{"compound": "clean Pt(111) vs. amorphous SiO2 with 4.1 OH/nm²", "system": "initial uptake of HfCl4 after the inhibitor trimethoxy(propyl)silane (100 Pa; a full layer wherever it stays), p_precursor = 10 Pa", "method": "transition-state theory on rev-vdW-DF2//r²SCAN+rVV10 (no better than guessing on published processes)", "remark": "this method missed its lab check on sticking probabilities; first steps on ideal surfaces, not a film's selectivity; one patch of a glass that a learned potential made; the limits are for a further step that takes 1 s or no time; the slab has a lower form; this approach missed its lab check on selectivity; uptake on Pt(111) is rough", "lower limit of log10 of the uptake rate on Pt(111) over that on SiO2 (150 °C)": -7.4, "lower limit of log10 of the uptake rate on Pt(111) over that on SiO2 (250 °C)": -2.8, "lower limit of log10 of the uptake rate on Pt(111) over that on SiO2 (350 °C)": -4.3, "upper limit of log10 of the uptake rate on Pt(111) over that on SiO2 (150 °C)": 0.1, "upper limit of log10 of the uptake rate on Pt(111) over that on SiO2 (250 °C)": 0.4, "upper limit of log10 of the uptake rate on Pt(111) over that on SiO2 (350 °C)": 1.0}
{"compound": "tantalum disilicide (TaSi2)", "space_group": "No. 180", "system": "freestanding 0.44 nm thick membrane with (0001) surface orientation, made, 2 monolayers, 300 K, transport along [11-20]", "method": "PBEsol on rescaled r²SCAN geometries", "remark": "not checked against measurements", "ballistic conductance per width (Fermi level shifted by -0.2 eV) [G₀/nm]": 3.59, "ballistic conductance per width (Fermi level shifted by -0.1 eV) [G₀/nm]": 3.82, "ballistic conductance per width (Fermi level shifted by +0.1 eV) [G₀/nm]": 3.66, "ballistic conductance per width (Fermi level shifted by +0.2 eV) [G₀/nm]": 3.03}
{"compound": "the gas-phase abstraction Ir(MeCp)(cod) + OH → Ir(cyclo[CH2CH2CHCHCH2CHCHCH])(MeCp) + H2O", "system": "cod: 1,5-cyclooctadiene", "method": "ωB97X-D3(BJ)", "reaction entropy at 298 K and 1 bar [J/(mol K)]": 16.9, "zero-point contribution to the reaction enthalpy [kJ/mol]": -4.9}
{"compound": "a-HfSiO4", "system": "reaction Hf-O + NH3 → Hf-NH2 + H-O of one molecule with one Hf-O bond, attack on the Hf of an HfO6 unit at one 1.93 Å bond chosen for a low saddle point, leaving O shared by 2 Hf with a bridging angle of 144°", "method": "PBE0-D3(BJ) on r²SCAN+rVV10 geometries", "remark": "not checked against measurements; a learned potential made the glass; other bonds change too; the search is unsure in glasses with a metal", "energy of the molecule beside the bond before it reacts (relative to the free gas and the empty glass) [eV]": -0.69}